DFT results

When Sc on Hf's site next to interstitial H in monoclinic HfO2 [P21/c] (charge 0) is calculated with r2SCAN meta-GGA (remark: such values missed their lab check), the initial-state O 1s binding-energy shift from the perfect crystal (one atom 1.3 Å from the defect's centre) is 1.26 eV, the initial-state O 1s binding-energy shift from the perfect crystal (one atom 1.6 Å from the defect's centre) is -0.14 eV, the initial-state O 1s binding-energy shift from the perfect crystal (one atom 2.2 Å from the defect's centre) is -0.19 eV, the initial-state O 1s binding-energy shift from the perfect crystal (one atom 2.5 Å from the defect's centre) is -0.22 eV, the initial-state O 1s binding-energy shift from the perfect crystal (one atom 2.8 Å from the defect's centre) is -0.14 eV and the initial-state O 1s binding-energy shift from the perfect crystal (one atom 2.9 Å from the defect's centre) is -0.11 eV.

When the (H_i–Zr_Ga) defect complex in β-gallium oxide [C2/m, #12] (charge 0, on the Ga site with 6 O at 1.94 to 2.07 Å) is calculated with r2SCAN meta-GGA (remark: such values missed their lab check), the initial-state O 1s binding-energy shift from the perfect crystal (mean over 2 atoms 1.8 Å from the defect's centre) is -0.12 eV, the initial-state O 1s binding-energy shift from the perfect crystal (one atom 2.5 Å from the defect's centre, the lower in value of 2 sorts there) is 0.12 eV, the initial-state O 1s binding-energy shift from the perfect crystal (one atom 2.5 Å from the defect's centre, the higher in value of 2 sorts there) is 0.31 eV, the initial-state O 1s binding-energy shift from the perfect crystal (one atom 2.6 Å from the defect's centre) is -0.28 eV, the initial-state O 1s binding-energy shift from the perfect crystal (one atom 2.8 Å from the defect's centre) is -0.06 eV and the initial-state O 1s binding-energy shift from the perfect crystal (mean over 2 atoms 3.1 Å from the defect's centre) is -0.04 eV.

We ran r2SCAN meta-GGA on the (Y_Hf–La_Hf) defect complex in ordered Hf0.5Zr0.5O2 [Pc, #7] (polar orthorhombic phase, Hf and Zr in alternate (001) planes, charge 0) (remark: such values missed their lab check) and found that its initial-state O 1s binding-energy shift from the perfect crystal (one atom 2.9 Å from the defect's centre, the higher in value of 2 sorts there) is -0.16 eV, its initial-state O 1s binding-energy shift from the perfect crystal (one atom 3.0 Å from the defect's centre) is -0.28 eV, its initial-state O 1s binding-energy shift from the perfect crystal (one atom 3.4 Å from the defect's centre) is 0.24 eV, its initial-state O 1s binding-energy shift from the perfect crystal (one atom 3.5 Å from the defect's centre) is -0.17 eV, its initial-state O 1s binding-energy shift from the perfect crystal (one atom 3.8 Å from the defect's centre) is -0.12 eV and its initial-state O 1s binding-energy shift from the perfect crystal (one atom 3.9 Å from the defect's centre) is -0.09 eV.

When the (Ge_Zr–Ga_Zr) defect complex in baddeleyite (zirconia) (charge -3) is calculated with r2SCAN meta-GGA (remark: such values missed their lab check), the initial-state O 1s binding-energy shift from the perfect crystal (one atom 1.3 Å from the defect's centre) is -0.93 eV, the initial-state O 1s binding-energy shift from the perfect crystal (one atom 2.0 Å from the defect's centre) is -0.50 eV, the initial-state O 1s binding-energy shift from the perfect crystal (one atom 2.3 Å from the defect's centre) is -0.33 eV, the initial-state O 1s binding-energy shift from the perfect crystal (one atom 2.4 Å from the defect's centre) is -0.37 eV, the initial-state O 1s binding-energy shift from the perfect crystal (one atom 2.9 Å from the defect's centre) is -0.68 eV and the initial-state O 1s binding-energy shift from the perfect crystal (one atom 3.1 Å from the defect's centre, the lower in value of 2 sorts there) is -0.99 eV.

When the Bi_Y defect in cubic yttrium oxide (charge 0, on the Y site with 6 O at 2.28 Å) is calculated with r2SCAN meta-GGA (remark: such values missed their lab check), the initial-state O 1s binding-energy shift from the perfect crystal (mean over 6 atoms 2.4 Å from the defect's centre) is 0.20 eV.

We ran r2SCAN meta-GGA on the (Zr_Al–Zn_Al) defect complex in corundum (alumina) (charge 0) (remark: such values missed their lab check) and found that its initial-state O 1s binding-energy shift from the perfect crystal (mean over 3 atoms 1.6 Å from the defect's centre) is -0.09 eV, its initial-state O 1s binding-energy shift from the perfect crystal (mean over 3 atoms 2.7 Å from the defect's centre) is -0.21 eV, its initial-state O 1s binding-energy shift from the perfect crystal (mean over 3 atoms 3.0 Å from the defect's centre) is 0.30 eV and its initial-state O 1s binding-energy shift from the perfect crystal (mean over 2 atoms 4.6 Å from the defect's centre) is -0.15 eV.

We ran r2SCAN meta-GGA on Sc on Ti's site next to Sc on Ti's site in tetragonal SrTiO3 [I4/mcm] (charge 0) (remark: such values missed their lab check) and found that its initial-state O 1s binding-energy shift from the perfect crystal (one atom 3.1 Å from the defect's centre) is -0.32 eV, its initial-state O 1s binding-energy shift from the perfect crystal (one atom 3.6 Å from the defect's centre) is 2.52 eV, its initial-state O 1s binding-energy shift from the perfect crystal (one atom 3.7 Å from the defect's centre) is 0.41 eV, its initial-state O 1s binding-energy shift from the perfect crystal (mean over 2 atoms 4.0 Å from the defect's centre) is -0.23 eV and its initial-state O 1s binding-energy shift from the perfect crystal (one atom 5.1 Å from the defect's centre) is 2.67 eV.

We ran r2SCAN meta-GGA on the (Sn_In–Mg_In) defect complex in bixbyite indium oxide (charge 0, on the In site with 6 O at 2.13 to 2.23 Å and the In site with 6 O at 2.18 Å) (remark: such values missed their lab check) and found that its initial-state O 1s binding-energy shift from the perfect crystal (one atom 3.6 Å from the defect's centre, the lower in value of 2 sorts there) is -0.55 eV and its initial-state O 1s binding-energy shift from the perfect crystal (mean over 2 atoms 3.6 Å from the defect's centre, the higher in value of 2 sorts there) is 0.33 eV.

We ran r2SCAN meta-GGA on the (Sn_Zn–Ag_Zn) defect complex in B4 zinc oxide (charge +1) (remark: such values missed their lab check) and found that its initial-state O 1s binding-energy shift from the perfect crystal (one atom 1.5 Å from the defect's centre) is 0.38 eV, its initial-state O 1s binding-energy shift from the perfect crystal (one atom 1.6 Å from the defect's centre) is 0.56 eV, its initial-state O 1s binding-energy shift from the perfect crystal (mean over 2 atoms 2.9 Å from the defect's centre) is 0.93 eV, its initial-state O 1s binding-energy shift from the perfect crystal (mean over 2 atoms 3.3 Å from the defect's centre) is -0.18 eV, its initial-state O 1s binding-energy shift from the perfect crystal (one atom 3.5 Å from the defect's centre) is 0.93 eV and its initial-state O 1s binding-energy shift from the perfect crystal (one atom 4.4 Å from the defect's centre) is 0.57 eV.

When the (v_Ge–P_Ge) defect complex in alpha-quartz germanium dioxide (charge -3) is calculated with r2SCAN meta-GGA (remark: such values missed their lab check), the initial-state O 1s binding-energy shift from the perfect crystal (one atom 3.7 Å from the defect's centre) is -1.37 eV, the initial-state O 1s binding-energy shift from the perfect crystal (one atom 3.8 Å from the defect's centre) is -1.83 eV, the initial-state O 1s binding-energy shift from the perfect crystal (one atom 3.9 Å from the defect's centre) is -1.43 eV, the initial-state O 1s binding-energy shift from the perfect crystal (one atom 4.0 Å from the defect's centre) is -1.06 eV, the initial-state Ge 2p binding-energy shift from the perfect crystal (one atom 4.0 Å from the defect's centre) is -1.99 eV and the initial-state O 1s binding-energy shift from the perfect crystal (one atom 4.1 Å from the defect's centre) is -2.05 eV.

We ran r2SCAN meta-GGA on N on O's site next to interstitial H in rhombohedral LaAlO3 [R-3c] (charge 0) (remark: such values missed their lab check) and found that its initial-state O 1s binding-energy shift from the perfect crystal (mean over 2 atoms 2.4 Å from the defect's centre) is -0.03 eV, its initial-state O 1s binding-energy shift from the perfect crystal (mean over 2 atoms 2.7 Å from the defect's centre) is -0.08 eV, its initial-state O 1s binding-energy shift from the perfect crystal (mean over 2 atoms 2.8 Å from the defect's centre) is -0.08 eV, its initial-state O 1s binding-energy shift from the perfect crystal (mean over 2 atoms 3.1 Å from the defect's centre) is -0.05 eV and its initial-state O 1s binding-energy shift from the perfect crystal (one atom 5.1 Å from the defect's centre) is 0.09 eV.